Calculated properties

When HfCaS3 (space group #62) is calculated with r2SCAN+rVV10, the incompressibility is 80 GPa.